DFT results

Formula & Symmetry & System & Theory & Remark & Overall reaction energy per removed atom [eV] \\
\hline
bare amorphous Al2O3 & - & reaction Al* + 3 CH3OH(g) → Al vacancy holding 3 H + Al(OCH3)3(g) at a top Al atom (originally bonded to 3 O), 1.11 nm² cell & ωB97M-V//r2SCAN+rVV10 & r2SCAN+rVV10 missed its lab check on which materials etch; one patch of a glass that a learned potential made & -1.09 \\
bulk AlF3 & R-3c & etch reaction AlF3(s) + 2 HBr(g) → AlFBr2(g) + 2 HF(g) & HSE06-D3(BJ)//r2SCAN+rVV10 & only r2SCAN+rVV10 has a lab check's verdict & 3.41 \\